Calculated properties

| Formula | Space group | Case | Method | Remark | Isotropic ⁶⁹Ga hyperfine coupling a [MHz] | Axial ⁶⁹Ga hyperfine coupling b (A∥ = a + 2b) [MHz] |
|---|---|---|---|---|---|---|
| wurtzite GaN | P63mc | Sr on Ga's site, charge 0, spin 1/2, about Cs symmetry, nucleus: Ga with 4 N at 1.94 to 2.00 Å, 4.94 Å from the atom with the most spin | PBEsol on HSE06 geometries | the isotropic part lacks core polarization | -6.12 | -0.15 |
| beta-Ga2O3 | - | defect pair of a Cl-on-O substitution and a Li-on-Ga substitution, charge +1, spin 1, on the Ga site with 4 O at a mean 1.84 Å and the O site with 3 Ga at a mean 1.91 Å, about Cs symmetry, nucleus: Ga with 4 O at 1.83 to 1.86 Å, 3.19 Å from the atom with the most spin, mean of 2 alike | HSE06 | the isotropic part lacks core polarization | -10.6 | 0.31 |